Tl4Pb3Se5 (space group R-3m); hybrid DFT (HSE06); calculated lowest direct bandgap 0.61 eV
Cs3AgF6 (space group I4/mmm); hybrid DFT (HSE06); calculated lowest direct bandgap 2.20 eV
ScAl3C2O2 (space group P3m1); hybrid DFT (HSE06); calculated lowest direct bandgap 2.34 eV
MnCrO3(OH) (space group P21); r2SCAN+U; calculated lowest direct bandgap 1.02 eV
NaPrTe2 (space group Fd-3m); hybrid DFT (HSE06) (remark: 4f levels left out); calculated lowest direct bandgap 1.68 eV
CsHgScTe3 (space group Cmcm); hybrid DFT (HSE06); calculated lowest direct bandgap 1.51 eV
BaAlSiH (space group P-3m1); hybrid DFT (HSE06); calculated lowest direct bandgap 0.33 eV
LuYN2 (space group P4/mmm); hybrid DFT (HSE06); calculated lowest direct bandgap 0.99 eV